Computed values

Rh(CH2CHCH2)(CO)2* → Rh(CH2CHCH)(CO)2* + H* on Rh(211) precovered with 11.2 H/nm², A = 1.07 nm² | harmonic transition-state theory on optB88-vdW//rev-vdW-DF2 (remark: the same calculation in rev-vdW-DF2 missed its lab check on clean surfaces' barriers; the layer rearranges into a higher form than its reference, and a lower one may exist; may be too fast, as any rise to the separated fragments isn't counted) | log₁₀ of the forward rate constant kf (s⁻¹) at 200 °C 7.2 | log₁₀ of the forward rate constant kf (s⁻¹) at 300 °C 8.3 | log₁₀ of the forward rate constant kf (s⁻¹) at 400 °C 9.0 | log10 of the unblocked reaction probability per gas-surface encounter at 300 °C (no blocking by the layer) 0.0